First-principles data

Compound; System; Method; Remark; log10(kd/s⁻¹) for desorption at 200 °C; log10(kd/s⁻¹) for desorption at 300 °C; log10(kd/s⁻¹) for desorption at 400 °C
MoOCl3 adsorbed on the Si-terminated (10-11) surface of hexagonal MoSi2; -; detailed balance with unit sticking on rev-vdW-DF2; "this method missed its lab check on binding energies; some starts fell apart, so it may be short-lived"; -13.3; -7.7; -3.7
Mo(CH2CHCH2)Cp(CO)2 adsorbed on Mo(110); -; detailed balance with unit sticking on r2SCAN+rVV10//rev-vdW-DF2; the same calculation in rev-vdW-DF2 missed its lab check on binding energies; -41.9; -31.0; -23.4
NHNH adsorbed on Rh(211); -; detailed balance with unit sticking on RPBE//rev-vdW-DF2; the same calculation in rev-vdW-DF2 missed its lab check on binding energies; 2.5; 5.2; 7.0
HMe-amd adsorbed on Si-terminated CoSi2(111); HMe-amd: N,N'-dimethylacetamidine; detailed balance with unit sticking on optB88-vdW//rev-vdW-DF2; the same calculation in rev-vdW-DF2 missed its lab check on binding energies; 2.2; 4.9; 6.8
SiCl2I2 adsorbed on Si/Ti-terminated C54-TiSi2(131) (axes a < b < c); -; detailed balance with unit sticking on RPBE//rev-vdW-DF2; "the same calculation in rev-vdW-DF2 missed its lab check on binding energies; an adsorbate has partly split; some starts fell apart, so it may be short-lived"; 6.8; 8.5; 9.7
cyclopentadiene adsorbed on Ir(111); -; detailed balance with unit sticking on r2SCAN+rVV10//rev-vdW-DF2; the same calculation in rev-vdW-DF2 missed its lab check on binding energies; -11.3; -6.1; -2.4
N2H4(ads) on Ru(10-11); -; detailed balance with unit sticking on r2SCAN+rVV10//rev-vdW-DF2; the same calculation in rev-vdW-DF2 missed its lab check on binding energies; -3.4; 0.1; 2.6